Calculated properties

Formula, Space group, Case, Theory, Remark, Result
SrCaZnS3, Cmcm, -, B3PW91, -, E_onset (α = 10 μm⁻¹) 5.053 eV; reflectance at 589 nm 14.10 %; index of refraction n for 589 nm light 2.203; optical extinction coefficient at a wavelength of 589 nm 0.000; index of refraction n for 193 nm light 2.973; optical extinction coefficient at a wavelength of 193 nm 1.489
IrPtPd2Ge4, Pm, -, PET-OMAD-S (machine-learned potential), -, formation energy per atom -0.49 eV atom⁻¹
Zr2N2O, I4/mmm, "(100) face, slab thickness = 10.0 Å", DFT (LDA), -, calculated E_g (direct) 2.320 eV
PdIn6, P4/mmm, "Sn_In (site 1 of 3), 1/24 substitution", DFT-r2SCAN, -, energy of substitution 0.31 eV
FrAgSnCl5F, P1, -, DFT-PBEsol, -, average high-frequency dielectric constant 2.868; zero-frequency electronic refractive index (directional average) 1.693
AgCu2I4, I-4, "neutral Ag-on-Cu antisite (site 1 of 2), 35-atom cell, from the pure elements", vdW-DF2, doubtful: it includes the strain energy of another functional's geometry, formation energy 0.29 eV
ordered CdS0.2Te0.6Se0.2, Cm, -, DFT-r2SCAN, -, formation energy per atom -0.49 eV atom⁻¹
Hf3VC4, Pm-3m, "W substituting for Hf, 1 in 12", SOGGA, -, "near-Fermi-level density of states (DOS, window half-width ≈ 0.4 eV) 0.348 states/eV per atom"
Ag2HgSnS3Se, Cm, "Cl_S (site 1 of 2), 1/12 substitution", r2SCAN+D3(BJ)-ATM, doubtful: it includes the strain energy of another functional's geometry, energy of substitution 0.18 eV
rutile HfO2, P42/mnm, "(001) surface, 9.6 Å film", DFT-r2SCAN, -, average nearest-neighbor distance ⟨d_NN⟩ 1.967 Å; slab thickness between the outermost nuclei 8.085 Å; shortest nearest-neighbor distance 1.923 Å
ordered MoAs0.25P1.75, P1, -, PET-OMat-S (machine-learned potential), -, V/N 15.1 Å^3/atom
InCu3O2, Cmce, "(110) face, slab thickness = 11.4 Å", DFT-HSE06, -, electron affinity χ 3.76 eV
TiMoC2, R-3m, "Pb_Mo, 1/7 substitution", DFT-r2SCAN, -, energy of substitution 6.87 eV
Hf5Si3, P63/mcm, "Sb_Si, 1/12 substitution", SCAN, doubtful: it includes the strain energy of another functional's geometry, energy of substitution 0.84 eV
WSTe, Cm, -, DFT-HSE06, -, calculated largest energy gap near the Fermi level 0.927 eV; calculated ε(lowest unoccupied) − ε(highest occupied) 0.927 eV
Rb3K2CuAsP, R3m, -, r2SCAN+D4+SOC, -, formation energy per atom -0.38 eV atom⁻¹
ordered PdTe0.5Se1.5, Pc, "Se_Pd⁰ (next to 4 Se and 2 Te), 24-atom cell, μ_i = μ_i(pure element)", DFT-HSE06, doubtful: it includes the strain energy of another functional's geometry, formation energy 2.82 eV
SrZn2Al5, Immm, -, MACE-MPA-0 (machine-learned potential), -, formation energy per atom -0.16 eV atom⁻¹
Ta4Nb2Mo, Cmmm, -, DFT-r2SCAN, -, mean interatomic distance between molybdenum and its 4 nearest neighbouring atoms 2.581 Å
Sn3ZnO4, Amm2, "sheet, 3 layers", HSE06+D3, doubtful, E_vac − E_VBM 4.14 eV
TiCo2NiSi2, Pmn21, "(100) face, slab thickness = 3.6 Å", DFT-r2SCAN, -, average nearest-neighbor distance ⟨d_NN⟩ 2.180 Å; slab thickness between the outermost nuclei 3.021 Å; shortest nearest-neighbor distance 2.136 Å
Pt2CuZn, I4/mmm, "(100) face, slab thickness = 7.9 Å", DFT-r2SCAN, -, "near-Fermi-level density of states (DOS, window half-width ≈ 0.2 eV) 0.437 states/eV per atom"
RuPtO4, P21/c, -, MACE-MPA-0 (machine-learned potential), without LO-TO splitting, highest phonon wavenumber at q = 0 (without LO–TO splitting) 585 cm⁻¹
CaSi3, I4/mmm, "Bi_Si (site 2 of 2), 1/48 substitution", PET-OMat-S (machine-learned potential), -, energy of substitution 0.91 eV
Co2Ni3Cu, P-3m1, -, EAM (force field), without LO-TO splitting, highest phonon wavenumber at q = 0 (without LO–TO splitting) 313 cm⁻¹
Ru3Sn7, Im-3m, "Cu_Sn (7-fold site), 1/28 substitution", DFT-r2SCAN, doubtful, energy of substitution 1.83 eV
CaCuAs, P63/mmc, "Ge_As, 1/8 substitution", DFT-r2SCAN, -, unit cell dimension a 4.144 Å; c-axis lattice parameter 8.051 Å; average of the 3 shortest interatomic distances from the doping site 2.375 Å; lattice volume change on a per-atom basis 0.628 %
LiNbO3-type magnesium titanium trioxide, R3c, "(11-20) face, slab thickness = 5.1 Å", LDA+U, -, electron affinity χ 3.26 eV
pentatitanium trisilicide (Ti5Si3), P63/mcm, "Nb_Ti (15-fold site), with 5% niobium", DFT-r2SCAN, -, "near-Fermi-level density of states (DOS, window half-width ≈ 0.4 eV) 0.667 states/eV per atom"
Zr2CuAs4, P-4m2, "As_Zr⁰, 28 atoms/cell", DFT-HSE06, -, "near-Fermi-level density of states (DOS, window half-width ≈ 0.4 eV) 0.200 states/eV per atom"
K3MnH5, I4/mcm, -, DFT (LDA), not the ground state, maximum local spin moment 4.620 Bohr magnetons
LiMgInO3, Imm2, "S_O (site 3 of 3), 1/15 substitution", DFT-HSE06, -, calculated largest energy gap near the Fermi level 3.643 eV; calculated ε(lowest unoccupied) − ε(highest occupied) 3.643 eV